At the vdW-DF-cx level, V_As⁰ (8-fold site) in ZrAs2 (space group Pnma) (24-atom supercell, Zr-rich conditions) (remark: doubtful: it includes the strain energy of another functional's geometry) shows a defect formation energy of 0.0 eV.
According to MS2, hcp Al (0001) (space group P63/mmc) (d_slab = 9.4 Å) (remark: doubtful: it includes the strain energy of another functional's geometry) has a surface energy of 1.0 J/m2. In experiments on Al (fcc, Fm-3m), the mean surface energy is 1.169 J/m² (polycrystal, ultrasonic measurement).
According to PBE, Ga3Al2InN6 (space group P31m) has a hole mass (harmonic mean over directions) of 0.506 m_e.
According to optB88-vdW, the (11-20) surface of Hf2Ti2CN3 (space group R-3m) (4.7 Å film) has a density of states within about 0.2 eV of the Fermi level of 0.546 states/eV per atom.
At the MS2 level, a nanosheet of CdCl2-type CdBr2 (1 ML) shows an electron affinity of 3.6 eV.
At the PBE level, KLuF4 (space group R-3m) shows a bulk modulus of 53 GPa.
According to EAM (force field), Pd2Au3 (100) (space group C2/m) (d_slab = 12.1 Å) has a surface energy of 1.3 J/m2.
According to PBE+rVV10L, a sheet of 3R-MoS2 (space group R3m) (2 layers) has an electron affinity of 4.3 eV. When MoS2 (P63/mmc) is measured, the electron affinity is 4 eV.
At the PBE level, CaCuP (11-20) (space group P63/mmc) (d_slab = 4.0 Å) shows an electron affinity of 2.9 eV.
At the PBEsol level, GaAl3N3P (11-20) (space group P3m1) (d_slab = 6.6 Å) shows an ionization energy of 5.0 eV.
According to PBE, PdAu (100) (space group P4/nmm) (d_slab = 4.3 Å) has a density of states within about 0.2 eV of the Fermi level of 1.081 states/eV per atom.
According to PBE, a (001) thin film of Ta (ca. 10 Å thick, outermost tantalum exchanged for iron) (remark: doubtful) has a net moment of 0.5 μB/atom.
According to PBE, Cu substituting for Zn in Mg3ZnO4 (space group Pm-3m) (1 in 4) (remark: doubtful) has a net spin moment of the cell of 1 μB and a largest spin moment on one atom of 0.581 μB.
At the r²SCAN level, a nanosheet of BN shows an electron affinity of 0.8 eV.
According to PBE, the (100) surface of Rh3Te2 (space group Cmcm) (3.7 Å film) has a density of states within about 0.2 eV of the Fermi level of 0.790 states/eV per atom.
According to PBEsol, I_Se in a sheet of GaSe (substitution level 1/18) (remark: doubtful) has a work function of 3.9 eV.